DFT results

HSE06 hybrid DFT run on wurtzite ZnO (P63mc), N on O's site next to a vacancy of Zn, charge 0, spin 1/2, about C1 symmetry, nucleus: Zn with 3 O at 1.96 to 2.02 Å and 1 N at 1.99 Å, 1.99 Å from the atom with the most spin (remark: this charge is never the stable one; the sign means little, as η is near 1) finished: CQ(⁶⁷Zn) = -18.0 MHz, nuclear quadrupole coupling asymmetry η = 0.95